DFT results

When a surface Si atom (bonded to 3 O, and to O of the adsorbate; 1.2 Å below the adsorbate-free surface's top heavy atom) beside reacted CO2 (inserted into a surface Si-O bond) on OH-terminated amorphous SiO2 (4.1 OH nm⁻²) (surface coverage 0.69 nm⁻²) is calculated with r²SCAN on r²SCAN+rVV10 geometries (remark: one small patch, and a learned potential made the glass; the surface is metastable, as it has a lower form; other products may be lower), the Bader charge of Si (ground state) is 3.23 e and the Bader charge of Si (with the core hole, counting its charge) is 3.49 e.
When a Si atom (in Cl2HSi; bonded to H and 2 Cl, and to F of the surface) of reacted SiHCl3 (split into Cl2FHSi (with F from the slab, with no bond to the surface) and Cl (on Si)) on F/Si(100)-(2×1) (1 ML, one F per dimer atom) (surface coverage 0.85 nm⁻²) is calculated with r²SCAN on r²SCAN+rVV10 geometries (remark: other products may be lower), the Bader charge of Si (ground state) is 2.93 e, the Bader charge of Si (with the core hole, counting its charge) is 2.53 e and the adsorbate's gain of Bader electrons with the core hole (which overstates the charge transfer) is 0.21.
We ran r2SCAN on the point defect As_Si in beta-silicon nitride (in the q = -1 charge state) and found that its Bader charge of Si (one atom 3.7 Å from the defect's centre) is 3.07 e, its Bader charge of N (one atom 4.0 Å from the defect's centre) is -2.32 e, its Bader charge of N (mean over 2 atoms 4.9 Å from the defect's centre) is -2.32 e and its Bader charge of N (one atom 5.2 Å from the defect's centre) is -2.32 e.
We ran r2SCAN on the point defect Rh_Si in zinc blende Si0.5Ge0.5 (chemically ordered alloy, defect charge -1) (remark: metastable, as the same atoms form a lower defect) and found that its Bader charge of Si (mean over 2 atoms 4.1 Å from the defect's centre, the lower in value of 2 sorts there) is 0.32 e and its Bader charge of Si (mean over 2 atoms 4.1 Å from the defect's centre, the higher in value of 2 sorts there) is 0.42 e.
We ran r²SCAN on r²SCAN+rVV10 geometries on a surface Si atom (bonded to 3 Co and Si, and to N of the adsorbate; level with the adsorbate-free surface's top heavy atom; one of 2 alike) beside intact adsorbed SiMe2(NMe2)2 on bare CoSi2(111), ending in a Si-Co-Si trilayer (coverage 0.91 per nm²) and found that its Bader charge of Si (ground state) is 0.75 e and its Bader charge of Si (with the core hole, counting its charge) is -0.10 e.
When the (H_i–C_i) defect complex in 4H-silicon carbide (4H polytype, charge -1, on the C site with 4 Si at 1.88 to 1.90 Å, atom: Si with 5 C at 1.84 to 1.94 Å, 1.8 Å from the defect) is calculated with r2SCAN, the Bader charge of Si (ground state) is 2.79 e and the change in the Bader charge of Si (from the perfect crystal) is 0.05 e.
We ran r²SCAN on r²SCAN+rVV10 geometries on a Si atom (bonded to N and 3 C) of gaseous (dimethylamino)trimethylsilane (SiMe3(NMe2)) (in the isolated-molecule limit) and found that its Bader charge of Si (ground state) is 2.87 e and its Bader charge of Si (with the core hole, counting its charge) is 2.15 e.
When vacancy-mediated migration of Si in scandium trialuminide [Pm-3m] (substitutional on the Al site, paired with V_Al) is calculated with r2SCAN, the Bader charge of Si (in the lowest state) is -1.58 e, the magnetic moment of Si (in the lowest state) is 0.0 μB, the relaxation volume (in the lowest state) is -5.0 Å³, the shortest Si-Sc distance (in the lowest state) is 2.81 Å and the shortest Si-Al distance (in the lowest state) is 2.87 Å.